First-principles data

Formula; Symmetry; System; Theory; Remark; Formation enthalpy [eV]
SrLaSi3; Cmcm; neutral La-on-Sr antisite, 30-atom cell, from the pure elements; DFT (r2SCAN); -; -0.51
Ca2Mg5Y; I4/mmm, No. 139; neutral missing calcium atom, 32-atom cell, from the pure elements; hybrid DFT (HSE06); doubtful: it includes the strain energy of another functional's geometry; 1.38
Ca2SnGeTe4; P2/m, No. 10; neutral missing calcium atom (site 2 of 2), 32-atom cell, from the pure elements; PET-OMat-S (machine-learned potential); -; 3.57
CaIrNi; C2/m, No. 12; neutral missing calcium atom, 36-atom cell, from the pure elements; DFT-PBEsol; -; 2.85
L21 HfCu2Al; -; neutral missing copper atom, 32-atom cell, from the pure elements; DFT-PBEsol; -; 0.73
Ir2RhPt; P4/mmm, No. 123; neutral platinum antisite on the rhodium site, 32-atom cell, from the pure elements; DFT (r2SCAN); -; 0.31
Pb2CdSe3; P-3m1, No. 164; neutral native cadmium interstitial, 24-atom cell, from the pure elements; DFT (LDA); doubtful: it includes the strain energy of another functional's geometry; 1.38
AuCu3; I4/mmm, No. 139; neutral missing gold atom, 32-atom cell, Cu-rich; PET-MAD-S 1.6 (machine-learned potential); -; 1.62
MgZn5S2Se4; Cm, No. 8; neutral magnesium antisite on the zinc site (site 5 of 5), 24-atom cell, from the pure elements; DFT-PBEsol; -; -0.98
Ca3Mg2Ag; P4/mmm, No. 123; neutral missing calcium atom (13-fold site), 24-atom cell, from the pure elements; OFR2; doubtful: it includes the strain energy of another functional's geometry; 1.05
Ba3Ti2S7; I4/mmm, No. 139; neutral missing barium atom (9-fold site), 24-atom cell, from the pure elements; r2SCAN+SOC; doubtful: it includes the strain energy of another functional's geometry; 7.25
ZnNi2Se4; I41/amd; neutral Zn-on-Ni antisite, 28-atom cell, from the pure elements; PET-OMat-S (machine-learned potential); -; -0.11
Cd2HfSnO6; R3; neutral Li interstitial, 30-atom cell, from the pure elements; MACE-MPA-0 (machine-learned potential); -; -0.38
Pt7Ag5; P2/m; neutral Pt vacancy (next to 7 Ag and 5 Pt), 24-atom cell, Pt-rich; PET-OMat-S (machine-learned potential); -; 0.86
NbMo3S3Se5; Cm, No. 8; neutral missing sulfur atom (next to 3 Mo), 24-atom cell, from the pure elements; r2SCAN-L; doubtful: it includes the strain energy of another functional's geometry; 3.25
ordered InP0.5As0.5; Pca2_1, No. 29; neutral missing phosphorus atom, 32-atom cell, from the pure elements; hybrid DFT (HSE06); doubtful: it includes the strain energy of another functional's geometry; 1.96
ZrW2O8 (zirconium tungstate); Pmn2_1, No. 31; neutral missing tungsten atom (site 2 of 2), 44-atom cell, from the pure elements; MS-PBEl; doubtful: it includes the strain energy of another functional's geometry; 12.72
YSc2GaN4; Pm, No. 6; neutral missing nitrogen atom (next to 1 Ga, 1 Sc and 2 Y), 32-atom cell, from the pure elements; hybrid DFT (HSE06); -; 3.42
HfZr6In; P-6m2, No. 187; neutral missing zirconium atom (site 2 of 2), 24-atom cell, from the pure elements; DFT (r2SCAN); -; 2.51
CeNi2P2; I4/mmm, No. 139; neutral missing cerium atom, 25-atom cell, from the pure elements; hybrid DFT (HSE06); doubtful: it includes the strain energy of another functional's geometry; 4.58
La2RhNi3Si4; P-4m2, No. 115; neutral oxygen interstitial, 30-atom cell, from the pure elements; r2SCAN+rVV10; -; -3.23
Mo5RuPtAl; Pmm2; neutral Pt-on-Mo antisite (site 3 of 3), 32-atom cell, from the pure elements; hybrid DFT (HSE06); doubtful: it includes the strain energy of another functional's geometry; 0.94
Hf3Zr2VN6; P4mm, No. 99; neutral missing hafnium atom (site 3 of 3), 48-atom cell, from the pure elements; MS0; "not the ground state; doubtful: it includes the strain energy of another functional's geometry"; 3.68
Mg14CrGa; P-6m2; neutral Ga interstitial, 32-atom cell, from the pure elements; DFT-PBEsol; -; 1.11
LaRh2P2; P3_221, No. 154; neutral rhodium antisite on the phosphorus site, 30-atom cell, from the pure elements; DFT-PBEsol; -; 2.38
ordered ZnS0.75Te0.25; Amm2, No. 38; neutral tellurium antisite on the sulfur site (site 2 of 2), 32-atom cell, from the pure elements; DFT-PBEsol; -; 0.92
Ga5AlPAs5; Cm; neutral As vacancy (site 3 of 5), 36-atom cell, from the pure elements; PET-OMAD-S (machine-learned potential); -; 2.92
Sb6S2Se2Te5; P-1; neutral Sb-on-Se antisite, 30-atom cell, from the pure elements; DFT (LDA); doubtful: it includes the strain energy of another functional's geometry; 1.09
Fe3Ni20B6; Fm-3m, No. 225; neutral oxygen interstitial, 29-atom cell, from the pure elements; DFT (r2SCAN); doubtful: it includes the strain energy of another functional's geometry; 2.63
ZrCu5Al7; C2; neutral Cu vacancy (next to 7 Al and 3 Cu), 26-atom cell, from the pure elements; hybrid DFT (HSE06); doubtful: it includes the strain energy of another functional's geometry; 0.96
CeO; Fm-3m; neutral O vacancy, 32-atom cell, Ce-rich; hybrid DFT (HSE06); doubtful: it includes the strain energy of another functional's geometry; 0.72
Sc3AgIn2; P4/mmm; neutral Sc vacancy (12-fold site), 24-atom cell, from the pure elements; DFT-PBEsol; -; 1.56